Calculated properties

r²SCAN predicts that the 24 Ga atoms in amorphous InGaZnO4 of low density (5.53 g/cm³) (defect-free, quenched sample 7) (remark: not checked against measurements; a learned potential made the glass) has a standard deviation over atoms of the initial-state Ga 1s shift of 0.23 eV, a lowest initial-state Ga 1s binding-energy shift (relative to their mean) of -0.51 eV and a highest initial-state Ga 1s binding-energy shift (relative to their mean) of 0.53 eV.
r²SCAN predicts that the 16 Ga atoms in amorphous In-Ga-Zn oxide (In:Ga:Zn = 4:2:3) (defect-free, quenched sample 5) (remark: not checked against measurements; a learned potential made the glass) has a standard deviation over atoms of the initial-state Ga 1s shift of 0.22 eV, a lowest initial-state Ga 1s binding-energy shift (relative to their mean) of -0.62 eV and a highest initial-state Ga 1s binding-energy shift (relative to their mean) of 0.31 eV.